First-principles data

| formula | system | functional | remark | result |
|---|---|---|---|---|
| β-Si3N4(0001) with 6.0 Cl and 6.0 NH per nm² | reaction N-H* + HfCl4 → N-HfCl3* + HCl, 1.50 nm² cell | HSE06-D3(BJ)//r²SCAN+rVV10 | not checked against measurements | reaction energy (from the separated reactants to the adsorbed products) 1.47 eV; reaction energy (from the separated reactants to the separated products) 1.65 eV; desorption energy of the gaseous product 0.18 eV |
| Si₀.₅Ge₀.₅(100) with Si-OH and Ge-H on every dimer, zigzagging between the two sides of the row | reaction Ge-H* + MoOCl4 → Ge-Cl* + MoHOCl3, 1.22 nm² cell | HSE06-D3(BJ)//r²SCAN+rVV10 | not checked against measurements; its electronic state is in doubt; one random arrangement of the alloy | reaction energy (from the separated reactants to the adsorbed products) -1.01 eV; desorption energy of the gaseous product 0.58 eV |
| TiN(111), with a full layer of O in the places of the next N, and H on one O in three, carrying the product of Ru(chd)(CO)3 → Ru(chd)(CO)2* + CO | reaction Ru(chd)(CO)2* + H2 → Ru(chd)(CO)(H2)* + CO, 0.93 nm² cell | optB88-vdW//r²SCAN+rVV10 | not checked against measurements | reaction energy (from the separated reactants to the adsorbed products) 1.21 eV; reaction energy (from the separated reactants to the separated products) 1.53 eV; desorption energy of the gaseous product 0.31 eV |
| pristine W(110) | reaction [C7H5O2]* + HfCl4 → Cl* + [C7H5O2]HfCl3* at a full inhibitor layer of benzoic acid (bound by PhCOOH → C7H5O2* + ½ H2; 2.0 per nm²), 1.48 nm² cell | rev-vdW-DF2//r²SCAN+rVV10 | not checked against measurements | reaction energy (from the separated reactants to the adsorbed products) -0.44 eV |
| amorphous HfO₂ surface with an OH density of 6.7 nm⁻² and chemisorbed O-Ru(C₆H₆)(chd·H)* formed when Ru(C₆H₆)(chd) reacts at O-H* with H transferred to the chd ligand | reaction Ru(C6H6)(chd·H)* + H2 → RuH(C6H6)* + chd·H2, 1.19 nm² cell | rev-vdW-DF2//r²SCAN+rVV10 | not checked against measurements; one patch of a glass that a learned potential made; other bonds change too | reaction energy (from the separated reactants to the adsorbed products) 0.26 eV; reaction energy (from the separated reactants to the separated products) 0.70 eV; desorption energy of the gaseous product 0.45 eV |
| pristine Cu(111) | reaction Mn(EtCp)2 → Mn(EtCp)* + EtCp* (Mn(EtCp)2 = bis(ethylcyclopentadienyl)manganese), 0.88 nm² cell | rev-vdW-DF2//r²SCAN+rVV10 | not checked against measurements; the gas's spin state is unsure | reaction energy (from the separated reactants to the adsorbed products) -2.18 eV |
| a-SiO₂ (4.1 OH/nm²) | reaction O-H* + Mn(iPr-amd)2 → O-Mn(iPr-amd)* + HiPr-amd (Mn(iPr-amd)2 = bis(N,N'-diisopropylacetamidinato)manganese) at a full inhibitor layer of (dimethylamino)trimethylsilane (bound by SiMe3(NMe2) + H* → SiC3H9* + C2H7N; 2.8 per nm²), 1.45 nm² cell | HSE06-D3(BJ)//r²SCAN+rVV10 | not checked against measurements; one patch of a glass that a learned potential made; the slab has a lower form | reaction energy (from the separated reactants to the adsorbed products) 1.22 eV; reaction energy (from the separated reactants to the separated products) 0.44 eV |
| wurtzite-type CoO(0001) surface with a bridging OH coverage of 5.7 nm⁻² (model of the native oxide of Co) | reaction C3H9OSi* + H* → C3H10OSi at a full inhibitor layer of (dimethylamino)trimethylsilane (bound by SiMe3(NMe2) + H* → SiC3H9* + C2H7N; 2.8 per nm²), 1.40 nm² cell | HSE06-D3(BJ)//r²SCAN+rVV10 | r2SCAN+rVV10 missed its lab check on layers' densities and losses | reaction energy (to the adsorbed products) 1.53 eV; reaction energy (to the separated products) 2.90 eV; desorption energy of the gaseous product 1.37 eV |